Simulation summary

DFT-PBEsol run on Fe3Ni2 (space group P4/mmm), -2% (001) biaxial strain finished: (001) out-of-plane strain = 1.786 %
DFT (r2SCAN) run on alpha-Ta5Si3, -1.6% (001) biaxial strain finished: (001) out-of-plane strain = 1.271 %
DFT-PBEsol run on β-MoGe2, -0.5% (001) biaxial strain finished: (001) out-of-plane strain = 0.248 %
DFT-PBE run on ZrTiO4 (space group I-4m2), +3% biaxial strain in the (001) plane finished: (001) out-of-plane strain = -3.537 %
DFT-PBEsol run on SrPbTi2O6 (space group I-42m), +4.5% (001) biaxial strain finished: (001) out-of-plane strain = -2.830 %
DFT-PBEsol run on LiMnAs (space group P4/nmm), -0.5% (001) biaxial strain finished: (001) out-of-plane strain = 0.328 %
DFT-PBE run on Ni9Ga3C (space group P4/mmm), +0.75% (001) biaxial strain finished: (001) out-of-plane strain = -1.039 %
DFT-PBEsol run on LaMnZn2 (space group P4/mmm), -0.75% (001) biaxial strain finished: (001) out-of-plane strain = 0.752 %
DFT-PBEsol run on Pt5TlSi (space group P4/mmm), +0.75% (001) biaxial strain finished: (001) out-of-plane strain = -0.819 %
DFT-PBE run on CaWO4 (space group I41/a), -3% (001) biaxial strain finished: (001) out-of-plane strain = 2.552 %
DFT-PBEsol run on MnFe2Ga (space group I4/mmm), +2.25% (001) biaxial strain finished: (001) out-of-plane strain = -2.091 %
DFT-PBEsol run on W2TiGeSi5 (space group I4mm), +1% (001) biaxial strain finished: (001) out-of-plane strain = -0.440 %
DFT-PBEsol run on CuAu-type GaInAs2, -1% (001) biaxial strain finished: (001) out-of-plane strain = 0.993 %
DFT (r2SCAN) run on BaPbHf2O6 (space group P4/mmm), -1.6% biaxial strain in the (001) plane finished: (001) out-of-plane strain = 0.895 %
DFT-PBEsol run on Ga2PSb (space group P-4m2), +1% (001) biaxial strain finished: (001) out-of-plane strain = -0.886 %
DFT-PBEsol run on SrAuSi3 (space group I4mm), +2.25% (001) biaxial strain finished: (001) out-of-plane strain = -2.031 %
DFT (r2SCAN) run on C11b Hf2Cu, +1.6% (001) biaxial strain finished: (001) out-of-plane strain = -1.697 %
DFT (LDA) run on γ-Nb4N3 (space group I4/mmm), -1.6% biaxial strain in the (001) plane finished: (001) out-of-plane strain = 0.703 %
DFT-PBEsol run on YSc4AlN6 (space group P4mm), +2% biaxial strain in the (001) plane finished: (001) out-of-plane strain = -1.271 %
DFT-PBE run on Pb2NbZrO6 (space group P4/mmm), -4.5% biaxial strain in the (001) plane finished: (001) out-of-plane strain = 3.556 %
DFT (LDA) run on HfZrO4 (space group P-4m2), +1.5% (001) biaxial strain finished: (001) out-of-plane strain = -0.595 %
DFT-PBEsol run on Sc2Te3 (space group C2/c), +3% (001) biaxial strain finished: (001) out-of-plane strain = -1.876 %
DFT-PBE run on chalcopyrite CuGaSe2 (space group I-42d), +1% (001) biaxial strain finished: (001) out-of-plane strain = -1.129 %
DFT-PBEsol run on RbMnTe2 (space group I-4m2), +3% (001) biaxial strain finished: (001) out-of-plane strain = -5.935 %